DFT results

| formula | case | method | remark | result |
|---|---|---|---|---|
| In-Ga-O in the amorphous phase (In:Ga at. ratio 1:1) | In atom (bonded to 5 O; 3.28 Å from the defect) at an O vacancy (charge 0; the missing O was bonded to 3 In and 1 Ga; nearest metals Ga at 1.6 Å, In at 2.1 Å, In at 2.3 Å, In at 2.6 Å and In at 3.2 Å) | LAK on r2SCAN geometries | such values missed their lab check, which had only other elements; a learned potential made the glass | C_Q(¹¹⁵In) 290 MHz |
| In-Ga-O in the amorphous phase (In:Ga at. ratio 3:1) | In atom (bonded to 5 O; 3.93 Å from the defect) at an O vacancy holding one H (charge -1; as H on metal; the missing O was bonded to 3 In and 1 Ga; nearest metals Ga at 1.7 Å, In at 1.9 Å, In at 2.4 Å, In at 2.5 Å and In at 3.6 Å) | HSE06 on r2SCAN geometries | such values missed their lab check, which had only other elements; a learned potential made the glass; it may ionize in a larger cell; metals trap two of the electrons, and in HSE06 such forms are almost never as stable as charge +1 | C_Q(¹¹⁵In) 353 MHz |
| In-Zn-O in the amorphous phase (In:Zn at. ratio 5:1) | In atom (bonded to 6 O at 2.12 to 2.25 Å), quenched, defect-free, sample ID 4 | LAK on r2SCAN geometries | such values missed their lab check, which had only other elements; a learned potential made the glass | C_Q(¹¹⁵In) 149 MHz |
| amorphous InGaZnO_x (In/Ga/Zn molar ratio 3/2/1) | In atom (bonded to 6 O at 2.08 to 2.28 Å), quenched, defect-free, sample ID 8 | r2SCAN with semicore states | such values missed their lab check, which had only other elements; a learned potential made the glass | C_Q(¹¹⁵In) 202 MHz |
| amorphous InGaZnO_x (In/Ga/Zn molar ratio 3/1/1) | In atom (bonded to 5 O at 2.04 to 2.21 Å), quenched, defect-free, sample ID 6 | LAK on r2SCAN geometries | such values missed their lab check, which had only other elements; a learned potential made the glass | C_Q(¹¹⁵In) 153 MHz |
| In-Ga-O in the amorphous phase (In:Ga at. ratio 1:5) | In atom (bonded to 6 O; 3.62 Å from the defect) at interstitial H (charge -1; as H on metal; nearest metals Ga at 1.6 Å, In at 2.0 Å, In at 3.3 Å, Ga at 3.4 Å and Ga at 3.5 Å) | LAK on r2SCAN geometries | such values missed their lab check, which had only other elements; a learned potential made the glass; usually not the lowest form at this charge | C_Q(¹¹⁵In) 119 MHz |
| In-Zn-O in the amorphous phase (In:Zn at. ratio 2:1) | In atom (with a share of the trapped electrons; neighbours O at 2.07, 2.16, 2.26, 2.37 and 2.39 Å; nearest metal In at 2.94 Å; 6.71 Å from the defect) at an O vacancy holding one H (charge -1; as H on metal; the missing O was bonded to 3 In and 1 Zn; nearest metals In at 1.8 Å, In at 2.3 Å, Zn at 2.7 Å, In at 3.7 Å and In at 3.8 Å) | DFT-r2SCAN | such values missed their lab check, which had only other elements; a learned potential made the glass; it may ionize in a larger cell; metals trap two of the electrons, and in HSE06 such forms are almost never as stable as charge +1 | C_Q(¹¹⁵In) 233 MHz; η (EFG) 0.59 |
| In-Ga-O in the amorphous phase (In:Ga at. ratio 2:1) | In atom (bonded to 6 O at 2.16 to 2.31 Å), quenched, defect-free, sample ID 8 | r2SCAN with semicore states | such values missed their lab check, which had only other elements; a learned potential made the glass | C_Q(¹¹⁵In) 237 MHz |
| amorphous InGaZnO_x (In/Ga/Zn molar ratio 2/1/2) | In atom (bonded to 5 O at 2.09 to 2.25 Å), quenched, defect-free, sample ID 6 | LAK on r2SCAN geometries | such values missed their lab check, which had only other elements; a learned potential made the glass | C_Q(¹¹⁵In) 156 MHz |
| amorphous InGaZnO₄ quenched at 3 K/ps | In atom (bonded to 6 O; 3.19 Å from the defect) at an O vacancy with one H 2.4 Å away (charge -1; as H on metal; the missing O was bonded to 2 Ga and 1 Zn; the metals nearest to the vacant site are Zn at 1.4 Å, Ga at 1.4 Å, Ga at 2.0 Å, Zn at 3.4 Å and Zn at 3.7 Å) | LAK on r2SCAN geometries | such values missed their lab check, which had only other elements; a learned potential made the glass; it may ionize in a larger cell; metals trap two of the electrons, and in HSE06 such forms are almost never as stable as charge +1 | C_Q(¹¹⁵In) -125 MHz |
| amorphous InGaZnO_x (In/Ga/Zn molar ratio 2/3/1) | In atom (bonded to 4 O; to 5 O without the defect; 2.30 Å from the defect) at an O vacancy (charge +2; the missing O was bonded to 1 In, 1 Ga and 1 Zn; nearest metals Zn at 1.7 Å, Ga at 1.9 Å, In at 2.3 Å, Ga at 3.5 Å and Ga at 3.8 Å) | LAK on r2SCAN geometries | such values missed their lab check, which had only other elements; a learned potential made the glass | C_Q(¹¹⁵In) 460 MHz |
| amorphous In₂O₃ | In atom (bonded to 6 O at 2.05 to 2.39 Å), quenched, defect-free, sample ID 6 | LAK on r2SCAN geometries | such values missed their lab check, which had only other elements; a learned potential made the glass | C_Q(¹¹⁵In) -265 MHz |
| amorphous In-Ga-Zn oxide (In:Ga:Zn = 2:1:3) | In atom (bonded to 6 O; 3.95 Å from the defect) at an O vacancy holding two H (charge +2; as one H on metal and a hydroxyl; the missing O was bonded to 1 Ga and 3 Zn; nearest metals Zn at 1.9 Å, Zn at 2.0 Å, Zn at 2.3 Å, Ga at 3.1 Å and Zn at 3.4 Å) | HSE06 on r2SCAN geometries | such values missed their lab check, which had only other elements; a learned potential made the glass | C_Q(¹¹⁵In) 255 MHz |
| amorphous InGaZnO_x (In/Ga/Zn molar ratio 5/1/6) | In atom (bonded to 5 O; 2.55 Å from the defect) at interstitial H (charge +1; as a hydroxyl; nearest metals Zn at 2.4 Å, In at 2.5 Å, In at 2.6 Å, In at 2.7 Å and In at 3.0 Å) | HSE06 on r2SCAN geometries | such values missed their lab check, which had only other elements; a learned potential made the glass; the structure isn't a minimum in HSE06 | C_Q(¹¹⁵In) -218 MHz |
| amorphous InGaZnO_x (In/Ga/Zn molar ratio 1/3/6) | In atom (bonded to 6 O; 3.45 Å from the defect) at an O vacancy (charge +2; the missing O was bonded to 1 Ga and 3 Zn; nearest metals Zn at 2.0 Å, Zn at 2.0 Å, Ga at 2.2 Å, Zn at 2.8 Å and Ga at 3.0 Å) | HSE06 on r2SCAN geometries | such values missed their lab check, which had only other elements; a learned potential made the glass; includes a lasting rearrangement of the glass | C_Q(¹¹⁵In) 247 MHz |
| amorphous In-Zn oxide (In:Zn = 1:2) | In atom (with a share of the trapped electrons; neighbours O at 2.05, 2.13 and 2.23 Å; nearest metal Zn at 2.63 Å; 3.57 Å from the defect) at interstitial H (charge -1; as a hydroxyl; nearest metals Zn at 2.5 Å, In at 2.8 Å, Zn at 2.9 Å, Zn at 3.1 Å and In at 3.1 Å) | DFT-r2SCAN | such values missed their lab check, which had only other elements; a learned potential made the glass; it may ionize in a larger cell; metals trap two of the electrons, and in HSE06 such forms are almost never as stable as charge +1 | C_Q(¹¹⁵In) 342 MHz; η (EFG) 0.46 |